Computed values

HSE06-D3(BJ)//r2SCAN+rVV10 gives the reaction O-H* + HfCl4 → O-HfCl3* + HCl at a full inhibitor layer of 1,2-ethanedithiol (bound by ethanedithiol + OH* → C2H5S2* + H2O; 3.3 per nm²) on a-HfO2 slab with 6.7 surface OH per nm² (1.19 nm² supercell) (remark: not checked against measurements; an unconfirmed saddle; one patch of a glass that a learned potential made) a ΔE‡ relative to the separated reactants of -0.13 eV, a barrier height measured from the adsorbed state of 1.14 eV and a shift of the transition-state energy by the inhibitor, inhibited less uninhibited surface, each at its best site of 1.63 eV.

rev-vdW-DF2//r2SCAN+rVV10 gives the reaction [C6H6N]* + Ru(dmpd)2 → dmpd* + [C6H6N]Ru(dmpd) (Ru(dmpd)2 = bis(2,4-dimethylpentadienyl)ruthenium) at a full inhibitor layer of aniline (bound by aniline → C6H6N* + ½ H2; 5.4 per nm²) on bare Cu(111) (1.48 nm² cell) (remark: not checked against measurements; a surface atom is drawn up, over an unknown barrier; an inhibitor lifts off the surface, over an unknown barrier; from a constrained structure, not a true saddle) a ΔE‡ relative to the separated reactants of 2.84 eV and a barrier height measured from the adsorbed state of 3.30 eV.

r2SCAN+rVV10 gives the reaction [C3H4F3S]* + Ru(EtCp)2 → EtCp* + [C3H4F3S]Ru(EtCp) (Ru(EtCp)2 = bis(ethylcyclopentadienyl)ruthenium) at a full inhibitor layer of CF3C2H4SH (bound by CF3C2H4SH → C3H4SF3* + ½ H2; 5.7 per nm²), less one molecule per cell, on clean (0001) facet of Ru (1.57 nm² supercell) (remark: not checked against measurements; an inhibitor lifts off the surface, over an unknown barrier; includes a rearrangement of the surface; the reference layer relaxed to a lower form; the top may be a constrained point on the way into the layer) a ΔE‡ relative to the separated reactants of 3.48 eV.

rev-vdW-DF2//r2SCAN+rVV10 gives the reaction MoO2Cl2 → MoO2Cl* + Cl* at a full inhibitor layer of 1,2-ethanedithiol (bound by ethanedithiol → C2H5S2* + ½ H2; 3.4 per nm²), less one molecule per cell, on bare TiN(100) surface (1.78 nm² supercell) (remark: not checked against measurements; an unconfirmed saddle; the reference layer relaxed to a lower form) a ΔE‡ relative to the separated reactants of -1.84 eV, a barrier height measured from the adsorbed state of 0.72 eV and a shift of the transition-state energy by the inhibitor, inhibited less uninhibited surface, each at its best site of 1.41 eV.